DFT results

compound; space group; case; functional; result
Ca3Y2Si3O12; Ia-3d; at 600 K; r2SCAN; "wavenumber below which modes carry 50% of the heat in a polycrystal with 100 nm grains 74 cm⁻¹; wavenumber below which modes carry 90% of the heat in a polycrystal with 100 nm grains 334 cm⁻¹"
tetragonal AlBiCl4Te; I-4, #82; -; r²SCAN and r²SCAN+rVV10; "ordinary refractive index 1.993; refractive index for polarisation parallel to the c-axis 1.976"
monoclinic AsIn3Se3; Cm, #8; at a temperature of 600 K; r²SCAN+rVV10; "cubic anharmonic force as a percentage of the harmonic force at classical thermal displacements 27; four-phonon percentage of the total scattering rate of heat-carrying phonons 45; percentage of κ_lat carried by phonon coherences 12"
orthorhombic AgGaLa2Se5; Cmc21, #36; -; r²SCAN+rVV10; "r.m.s. amplitude of vibration of silver parallel to the a axis at 298 K 0.145 Å; square root of the b-axis mean-square displacement of Ag at 298 K 0.153 Å; Ag c-axis RMS displacement at 298 K 0.187 Å; r.m.s. amplitude of vibration of lanthanum parallel to the a axis at 298 K 0.081 Å; square root of the b-axis mean-square displacement of La at 298 K 0.115 Å; La c-axis RMS displacement at 298 K 0.099 Å"
PdSiF6; R-3; at 600 K; r2SCAN; "cutoff frequency for 50% of the phonon heat transport 45 cm⁻¹; cutoff frequency for 90% of the phonon heat transport 137 cm⁻¹"
Ni2Mn3O8; C2/m; -; r²SCAN+U; "r.m.s. amplitude of vibration of oxygen parallel to the a axis at 298 K 0.072 Å; square root of the b-axis mean-square displacement of O at 298 K 0.064 Å; O c-axis RMS displacement at 298 K 0.068 Å"
tetragonal AgGeInS4; I-4, #82; -; r²SCAN+rVV10; "maximum phonon frequency 411 cm⁻¹; highest LO phonon frequency at Γ 411 cm⁻¹; phonon band center 202 cm⁻¹; Debye characteristic temperature from the first moment of the phonon spectrum 388 K; largest phonon band gap 80 cm⁻¹; phonon zero-point energy EZP 37.6 meV per atom"
trigonal Ag2MnS6Ti2; P-31m, #162; -; r²SCAN+U and PBEsol+U; "clamped-ion dielectric permittivity ε(∞) 17.4; ionic dielectric constant 33.5; refractive index 4.17; birefringence Δn 0.540; electronic zero-frequency reflectivity R(0) 0.376; electronic dipole polarizability 43.4 Å³ per formula unit"